At the SevenNet-l3i5 (machine-learned potential) level, Ca3SeSiC2 (Cmmm) (remark: doubtful: the cell and its end members may not have kept one structure) shows an E_mix (ref. Ca3SeC3 and Ca3SeSi3, both Cmmm) of 307.4 meV per atom.
At the TM level, Ca3SeSi2C (Cmmm) (remark: doubtful: the cell and its end members may not have kept one structure) shows an E_mix (ref. Ca3SeC3 and Ca3SeSi3, both Cmmm) of 5.879 meV per atom.